Ba2V2Se2OF2 (I4/mmm) was studied in HSE06 (remark: not the ground state), where its frequency of the lowest Γ-point optical mode (negative values denote imaginary frequencies) equals 67.20 cm^-1.